Formula & Symmetry & Case & Method & Result \\
\hline
MgSn(CO$_3$)$_2$ & R-3, rhombohedral & - & DFT (r2SCAN) & energy of formation -1.8 eV/atom \\
La$_3$Pd$_2$Au$_4$ & C2/m, monoclinic & - & DFT (r2SCAN) & width of hyperbolic range 0.00 eV; mean interband ε2 from 800 to 2500 nm 28 \\
Na$_2$Cr$_2$SbS$_6$ & C2/m, monoclinic & recoil-free γ-ray resonance absorption by antimony-121 & DFT (r2SCAN) & isomer shift against InSb (Sb) -4.29 mm/s; quadrupole coupling (Sb) 1.81 mm/s; field gradient Vzz (Sb) -4.13 ×10²¹ V/m²; field gradient's asymmetry (Sb) 0.39 \\
BiNi4O8 & R-3 & - & r2SCAN+U & field gradient Vzz (Bi) -21.7 ×10²¹ V/m²; field gradient's asymmetry (Bi) 0.02; quadrupole coupling size (Bi) 222 MHz; highest NQR line (Bi) 36.9 MHz \\
Nb$_3$SeI$_3$Cl$_4$ & P3m1, trigonal & - & r2SCAN+rVV10 & mean electron mass 2.50 m_e \\
Li3Pd4Ga2 & P-3m1 & - & DFT (r2SCAN) & interband ε2 (3 eV) 7.1; interband ε2 (5 eV) 3.7 \\
NiFeCrO$_4$ spinel & P4$_1$22, tetragonal & - & r2SCAN+U & energy of formation -1.9 eV/atom \\
NaOH & Pbcm & - & DFT (r2SCAN) & field gradient Vzz (Na) -0.33 ×10²¹ V/m²; field gradient's asymmetry (Na) 0.20; quadrupole coupling size (Na) 0.836 MHz; highest NQR line (Na) 0.421 MHz; field gradient Vzz (O) 13.8 ×10²¹ V/m²; field gradient's asymmetry (O) 0.01 \\